Calculated properties

HfSiO$_{4}$ (#141), diffusion of O-site F via O vacancies, zircon-type, q = +1 by r²SCAN => migration barrier in all three dimensions 4.23 eV, highest solute-jump saddle-point energy E$_{sp}$ 3.94 eV
Al$_{2}$(CN$_{2}$)$_{3}$ (#167), Al diffusion via vacancies, ion charge: 3, path: the easiest by HSE06 on a learned potential's paths => activation energy for migration 1.71 eV
HfO$_{2}$ (#29), diffusion of O-site S via O vacancies, polar orthorhombic, q = 0 by r²SCAN (remark: At the highest saddle the closed shell isn't the lowest electronic state) => barrier to migration in the [1 0 0] direction 2.76 eV, highest solute-jump saddle-point energy E$_{sp}$ 1.77 eV, 3D migration energy E$_{m}$ (upper bound) 2.86 eV
Ti$_{7}$VN$_{8}$ (#225), N diffusion via vacancies, path: the easiest by r2SCAN on a learned potential's paths => activation energy for migration 3.38 eV
GaAs (#216), Cl interstitial migration, zinc-blende, q = -1 by HSE => migration barrier in all three dimensions 0.89 eV
ZrO$_{2}$, H interstitial migration, tetragonal, q = -1 by RPA+ on HSE06's orbitals (remark: this method missed its lab check) => migration energy for three-dimensional diffusion 1.14 eV
Y$_{2}$O$_{3}$ (#206), Mn interstitial migration, bixbyite, q = +2, unpaired electrons: 5 by r²SCAN => migration barrier in all three dimensions 0.62 eV
γ-Y$_{2}$Si$_{2}$O$_{7}$, Y diffusion via vacancies, ion charge: 3, path: the easiest by r2SCAN on a learned potential's paths => activation energy for migration 1.64 eV
MoS$_{2}$, Zn interstitial migration, bulk 2H, q = 0 by r²SCAN (remark: this method missed its lab check) => migration barrier in the (0 0 1) plane 0.96 eV
CaF$_{2}$, Co interstitial migration, fluorite-type, q = +1, unpaired electrons: 2 by HSE (remark: r2SCAN's value in the smaller cell, where this and the later corrections are taken, differs from the larger cell's by 0.27 eV; this method missed its lab check) => migration energy for three-dimensional diffusion 1.82 eV
TiO$_{2}$, diffusion of O-site N via O vacancies, rutile, q = +1 by RPA+ on r2SCAN's orbitals (remark: The test that the top is a first-order saddle didn't settle; this method missed its lab check) => migration energy for three-dimensional diffusion 1.38 eV
AlAs, Ag interstitial migration, zinc-blende, q = +1 by RPA+ on HSE06's orbitals => migration energy for three-dimensional diffusion 0.30 eV
La$_{2}$O$_{3}$, Au interstitial migration, hexagonal, q = -1 by RPA+ on r2SCAN's orbitals (remark: In r2SCAN a form with the displaced host atom further from the guest, or the host further rearranged, lies up to 0.2 eV below the lowest compact form; this method missed its lab check) => migration barrier in the (0 0 1) plane 0.98 eV
ZnO, O diffusion via vacancies, wurtzite, q = +2 by r²SCAN (remark: not checked against measurements) => single-hop diffusion barrier at the second-shortest hop distance of 3.24 Å 1.25 eV
WS$_{2}$, H interstitial migration, bulk 2H, q = +1 by RPA+ on r2SCAN's orbitals (remark: this method missed its lab check) => migration barrier in the (0 0 1) plane 0.36 eV
CdTe, O interstitial migration, zinc-blende, q = 0 by RPA+ on r2SCAN's orbitals (remark: this method missed its lab check) => migration energy for three-dimensional diffusion 0.98 eV